Calculated properties

crystal; symmetry; method; remark; result
CdInLaSr; No. 216; GGA-PBEsol; -; "elastic tensor component C44 32.00 GPa; Drude plasma energy ħω_p averaged over directions 2.965 eV; directionally averaged resistivity–mean free path product 26.29 10⁻¹⁶ Ω m²; Poisson's ratio (Voigt–Reuss–Hill average) 0.269; polycrystalline longitudinal elastic wave velocity vl 3.405 km/s; polycrystalline shear wave velocity 1.915 km/s"
Mo2Rh3Ni; P-6m2; r²SCAN; doubtful; "elastic tensor component C44 100.7 GPa; Poisson's ratio (Voigt–Reuss–Hill average) 0.321; polycrystalline longitudinal elastic wave velocity vl 5.927 km/s; polycrystalline shear wave velocity 3.045 km/s; Debye temperature ΘD from the average sound velocity 422.1 K"
Be₄HgS₅; No. 160; PET-MAD-S 1.6 (machine-learned potential); -; "elastic tensor component C44 44.71 GPa; Poisson's ratio (Voigt–Reuss–Hill average) 0.251; polycrystalline longitudinal elastic wave velocity vl 6.066 km/s; polycrystalline shear wave velocity 3.497 km/s; Debye temperature ΘD from the average sound velocity 455.6 K"
AsGa₆P₂Sb₃; No. 156; PET-OMat-S (machine-learned potential); -; "elastic tensor component C44 29.40 GPa; Poisson's ratio (Voigt–Reuss–Hill average) 0.250; theoretical Vickers hardness (Hv, empirical model) 4.860 GPa; polycrystalline longitudinal elastic wave velocity vl 4.422 km/s; polycrystalline shear wave velocity 2.553 km/s; Debye temperature ΘD from the average sound velocity 285.6 K"
HfNTi; No. 156; GGA-PBEsol; -; "elastic tensor component C44 16.95 GPa; Drude plasma energy ħω_p averaged over directions 3.932 eV; Drude plasma frequency for light polarized in the basal plane 3.797 eV; Drude ħω_p (c-axis component) 4.188 eV; directionally averaged resistivity–mean free path product 9.138 10⁻¹⁶ Ω m²; ρλ perpendicular to the c-axis 9.790 10⁻¹⁶ Ω m²"
Be₄KSb₃; No. 123; GGA-PBEsol; -; "elastic tensor component C44 12.53 GPa; Poisson's ratio (Voigt–Reuss–Hill average) 0.371; polycrystalline longitudinal elastic wave velocity vl 3.363 km/s; polycrystalline shear wave velocity 1.523 km/s; Debye temperature ΘD from the average sound velocity 184.6 K"
Ti3WC2As2; P3m1; PET-OMat-S (machine-learned potential); -; "elastic tensor component C44 152.8 GPa; Poisson's ratio (Voigt–Reuss–Hill average) 0.246; polycrystalline longitudinal elastic wave velocity vl 6.499 km/s; polycrystalline shear wave velocity 3.770 km/s; Debye temperature ΘD from the average sound velocity 525.2 K"
AsGa₄InSb₄; No. 160; PET-OMat-S (machine-learned potential); -; "elastic tensor component C44 23.65 GPa; Poisson's ratio (Voigt–Reuss–Hill average) 0.254; theoretical Vickers hardness (Hv, empirical model) 3.885 GPa; polycrystalline longitudinal elastic wave velocity vl 3.845 km/s; polycrystalline shear wave velocity 2.207 km/s; Debye temperature ΘD from the average sound velocity 234.8 K"
CoLuSi; No. 129; SevenNet-0 (machine-learned potential); -; "elastic tensor component C44 36.04 GPa; Poisson's ratio (Voigt–Reuss–Hill average) 0.305; polycrystalline longitudinal elastic wave velocity vl 4.063 km/s; polycrystalline shear wave velocity 2.154 km/s; Debye temperature ΘD from the average sound velocity 280.6 K"
MgO₄Sc₂; No. 160; rigid-ion Morse (force field); -; "elastic tensor component C44 64.96 GPa; Poisson's ratio (Voigt–Reuss–Hill average) 0.355; polycrystalline longitudinal elastic wave velocity vl 8.278 km/s; polycrystalline shear wave velocity 3.930 km/s; Debye temperature ΘD from the average sound velocity 566.7 K"
AlN₃PSb₃; No. 156; MACE-MPA-0 (machine-learned potential); doubtful: it relaxed to a cell whose proportions differ from the given one's by over 8%; "elastic tensor component C44 3.37 GPa; Poisson's ratio (Voigt–Reuss–Hill average) 0.336"
CaGeIr₂Ti; No. 119; PET-OMat-S (machine-learned potential); -; "elastic tensor component C44 32.35 GPa; Poisson's ratio (Voigt–Reuss–Hill average) 0.383; polycrystalline longitudinal elastic wave velocity vl 4.188 km/s; polycrystalline shear wave velocity 1.825 km/s; Debye temperature ΘD from the average sound velocity 230.6 K"
HfN₂STi; No. 107; PET-OMAD-S (machine-learned potential); -; "elastic tensor component C44 4.48 GPa; Poisson's ratio (Voigt–Reuss–Hill average) 0.415"
GaPSr; No. 156; PET-OMat-S+D3(BJ) (machine-learned potential); -; "elastic tensor component C44 46.45 GPa; Poisson's ratio (Voigt–Reuss–Hill average) 0.211; polycrystalline longitudinal elastic wave velocity vl 4.538 km/s; polycrystalline shear wave velocity 2.747 km/s; Debye temperature ΘD from the average sound velocity 314.2 K"